First-principles data

Calculations on inverse Heusler Mn2CoAl (space group F-43m) ((001) biaxial strain, ε = +2.4%) with DFT (r2SCAN) (remark: doubtful) yield a ΔE vs. the undeformed cell of 5.667 meV atom⁻¹ and an average of the two in-plane principal stresses (tension taken as positive) of 3.296 GPa.
With PET-OMAD-S (machine-learned potential), we obtain for Sb2AsPO10 (space group C2) (-1.5% uniaxial strain along [001]) a ΔE vs. the undeformed cell of 1.998 meV atom⁻¹ and a uniaxial stress (tension positive) of -3.272 GPa.
Calculations on Nb2CAs MAX phase ((0001) biaxial strain, ε = +1.5%) with MACE-MPA-0 (machine-learned potential) yield a ΔE vs. the undeformed cell of 5.383 meV atom⁻¹ and an average of the two in-plane principal stresses (tension taken as positive) of 3.897 GPa.
Calculations on Sn2GeSeTe2 (space group P-3m1) (-1.5% biaxial strain in the (10-10) plane) with AM05 yield a ΔE vs. the undeformed cell of 3.628 meV atom⁻¹ and an average of the two in-plane principal stresses (tension taken as positive) of -1.410 GPa.
With SevenNet-l3i5+D3(BJ) (machine-learned potential), we obtain for a sheet of Br1 N1 Zr1 (+1% in-plane biaxial strain) a ΔE vs. the undeformed cell of 2.284 meV atom⁻¹ and a mean normal membrane stress (tension positive) of 1.458 N/m.
Calculations on tetragonal Mg1 O4 Sn1 Zn2 (space group P-42m) (uniaxial strain ∥ [001]: +0.8%) with PBE+D3 (remark: doubtful: it includes the strain energy of another functional's geometry) yield a ΔE vs. the undeformed cell of 0.126 meV atom⁻¹.
With DFT (PBEsol), we obtain for orthorhombic Cs2 S3 (space group Cmc21) (shear strain of +5.4% between the [010] and [001] directions) a ΔE vs. the undeformed cell of 1.991 meV atom⁻¹ and a shear stress σ_s of 0.359 GPa.
With MACE-MPA-0 (machine-learned potential), we obtain for Ga2AlN3 (space group Cm) (+1.5% biaxial strain in the (001) plane) a ΔE vs. the undeformed cell of 5.047 meV atom⁻¹ and an average of the two in-plane principal stresses (tension taken as positive) of 4.690 GPa.